Crystal, Symmetry, Case, Method, Remark, Electron affinity [eV]
NiCuO4(110) slab, #74, film thickness 7.9 Å, r2SCAN, doubtful, 6.59
Mg2AsCl(11-20) slab, #160, film thickness 4.4 Å, HSE06, -, 3.42
In2AlN3, Cmc21, "(100) surface, 5.1 Å film", PW91, -, 4.24
InGaNAs(11-20) slab, #156, film thickness 5.6 Å, PBE, -, 4.55
HfTiO4(001) slab, #12, film thickness 19.5 Å, optB88-vdW, -, 5.40
rock-salt LiCl, Fm-3m, "(110) surface, 20.0 Å film", RPBE, -, 1.53
cubic LaH3(110) slab, -, film thickness 7.9 Å, LDA, -, 2.22
Ga2AlAs2Sb, P3m1, "(11-20) surface, 10.3 Å film", HSE06, -, 4.04